[r²SCAN+rVV10] chalcopyrite BeCN2 (I-42d): crystal density = 3.35 g/cm^3, energy relative to competing phases = 112 meV atom⁻¹, E_coh per atom = 5.83 eV/atom
[DFT (r2SCAN)] monoclinic Sr4Ba2C9 (C2/m): mean atomic volume = 18.4 Å³/atom
[DFT (r2SCAN)] rhombohedral PaSc2KS4 (R-3m): mean atomic volume = 20.9 Å³/atom
[r²SCAN+U+rVV10] orthorhombic MoTaThO6 (Pna2_1): shear modulus = 76 GPa, Young's modulus = 202 GPa